Simulation summary

Q: What does r2SCAN give for Sr$_{4}$MgGa$_{2}$ (space group R$\bar{3}$m, No. 166)?
A: The bulk modulus B$_{0}$ is 24 GPa.

Task: estimate the r2SCAN result for VCoB (space group Pmma, No. 51).
Answer: enthalpy of formation -0.56 eV per atom

Task: estimate the r2SCAN result for CaNi2AsN (space group Cmcm).
Answer: nitrogen electric field gradient (V$_{zz}$) -1.31 ×10²¹ V/m², electric field gradient asymmetry η at the nitrogen nucleus 0.80, modulus of the nitrogen nuclear quadrupole coupling e²Qq/h 0.650 MHz and highest N NQR frequency 0.618 MHz

Task: estimate the r2SCAN result for YbB6 (space group Pm-3m).
Answer: interband imaginary permittivity ε″ at 0.5 eV 16, interband imaginary permittivity ε″ at 0.75 eV 22, interband imaginary permittivity ε″ at 1 eV 11, interband imaginary permittivity ε″ at 1.25 eV 6.2, interband imaginary permittivity ε″ at 1.5 eV 4.2 and interband imaginary permittivity ε″ at 2 eV 2.5

Q: What does r²SCAN+rVV10 give for La$_{3}$SiN (space group Pnma, No. 62)?
A: The reflectivity at 450 nm is 42 %, the reflectivity at 550 nm is 47 %, the reflectivity at 633 nm is 47 % and the reflectivity at 650 nm is 47 %.

Task: estimate the r2SCAN result for BaZn$_{6}$Ge$_{2}$ (space group P4/mmm, No. 123).
Answer: bare plasma frequency ω$_{pl}$ 4.91 eV, root mean square (RMS) electron velocity on the Fermi surface 8.92 ×10⁵ m/s, resistivity–mean free path product (ρλ) 19.3 ×10⁻¹⁶ Ω m², minimum plasma frequency 4.87 eV, maximum plasma frequency 4.98 eV and ρλ product along the best axis 18.9 ×10⁻¹⁶ Ω m²

Q: What does r2SCAN give for In$_{3}$Sn$_{2}$Bi (space group P2$_{1}$/m, No. 11)?
A: The real part of the dielectric function at 633 nm is -31 and the imaginary dielectric function ε$_{2}$(633 nm) is 29.

Task: estimate the r²SCAN+U result for LuNi$_{2}$O$_{4}$ (space group Fd$\bar{3}$m, No. 227) (remark: elastically unstable).
Answer: D$_{calc}$ 7.45 g cm⁻³

Q: What does r2SCAN give for BaPt (space group Cmcm, No. 63)?
A: The resistivity × MFP, worst axis is 304 ×10⁻¹⁶ Ω m².

Task: estimate the r2SCAN result for tetragonal AgHf2NSc (space group P4/mmm, no. 123).
Answer: interband imaginary permittivity ε″ at 0.5 eV 4.3, interband imaginary permittivity ε″ at 0.75 eV 11, interband imaginary permittivity ε″ at 1 eV 17, interband imaginary permittivity ε″ at 1.25 eV 21, interband imaginary permittivity ε″ at 1.5 eV 19 and interband imaginary permittivity ε″ at 2 eV 18

Task: estimate the r2SCAN result for Ca$_{2}$AuSi (space group P2$_{1}$/m, No. 11).
Answer: silicon electric field gradient (V$_{zz}$) 1.56 ×10²¹ V/m² and electric field gradient asymmetry η at the silicon nucleus 0.60

Task: estimate the r2SCAN result for Pd$_{3}$Cu$_{2}$Au$_{2}$ (space group C2/m, No. 12).
Answer: avg. Im ε$_{inter}$ for λ from 800 to 2500 nm 37